Calculated properties

Crystal  Case  Theory  Remark  Log10 of the rate constant of crossing the barrier in s⁻¹ (400 °C)  Log10 of the rate constant of crossing the barrier in s⁻¹ (600 °C)  Log10 of the rate constant of crossing the barrier in s⁻¹ (800 °C)  Log10 of the rate constant of crossing the barrier in s⁻¹ (1000 °C)
otherwise H-covered Si(001) with a (2×1) reconstruction  reaction Cl* + H* → HCl(g) (recombinative desorption; both atoms leave one Si atom) with both atoms from the first of two neighbouring top atoms that aren't dimerised (SiH-Cl and GeH-H), surface cell area 2.36 nm²  transition-state theory on HSE06-D3(BJ)//r2SCAN+rVV10  r2SCAN+rVV10 missed its lab check on barriers  -5.7  -1.2  1.6  3.6